crystal & method & remark & standard deviation over sites of the filled Kohn-Sham defect level (charge 0) [eV] \\
\hline
oxygen vacancy, low-density amorphous InGaZnO4, 5.53 g/cc & hybrid DFT (HSE06) & a learned potential made the glass; probably too shallow; leaves out levels buried in the valence band; some of its traps are shallow in r2SCAN, and may ionise in a larger cell & 0.36 \\